First-principles data

Formula	Symmetry	Case	Method	Remark	Formation energy [eV]
Na₄CoO₄	P1̄	neutral sodium-site vacancy (site 1 of 4), 36-atom cell, μi = μi(pure element)	DFT-r2SCAN	not the ground state	3.45
ordered Cd₀.₈₇₅Zn₀.₁₂₅S₀.₈₇₅Te₀.₁₂₅	R3m	neutral sulfur-site vacancy (site 6 of 7), 48-atom cell, μi = μi(pure element)	DFT-r2SCAN	-	3.06
YAg7Al5	C2	neutral Ag vacancy (next to 5 Ag, 5 Al and 2 Y), 26-atom cell, from the pure elements	DFT-r2SCAN	-	0.97
Na₂H₄AlO₄Cl	P4/nmm	neutral chlorine self-interstitial, 48-atom cell, μi = μi(pure element)	DFT-r2SCAN	-	2.00
Hf₄ZrN₄	I4/m	neutral nitrogen-site vacancy, 36-atom cell, μi = μi(pure element)	DFT-PBEsol	-	3.77
SrCu₂Al₃	Cmcm	neutral copper-site vacancy, 24-atom cell, μi = μi(pure element)	MACE-MPA-0 (machine-learned potential)	-	1.26
Mo₇Ag	P4/mmm	neutral silver-site vacancy, molybdenum-rich, 32 atoms/cell	SevenNet-0 (machine-learned potential)	-	2.27
In₄Al₃P₆As	P1	neutral arsenic-on-phosphorus antisite (site 3 of 6), 28-atom cell, μi = μi(pure element)	PET-OMAD-S (machine-learned potential)	-	0.18
D022 MoNi₃	I4/mmm	neutral molybdenum-site vacancy, molybdenum-rich, 36 atoms/cell	DFT-PBEsol	-	1.72
cesium magnesium bromide (CsMgBr₃)	P6₃/mmc	neutral magnesium-site vacancy, 30-atom cell, μi = μi(pure element)	DFT-HSE06	doubtful: it includes the strain energy of another functional's geometry	7.62
ZrRhNiIn	F4̄3m	neutral rhodium-site vacancy, 32-atom cell, μi = μi(pure element)	DFT-PBEsol	-	1.21
pyrite-type PdN2	Pa-3	neutral H interstitial, 48-atom cell, Pd-rich	rev-vdW-DF2	doubtful: it includes the strain energy of another functional's geometry	0.97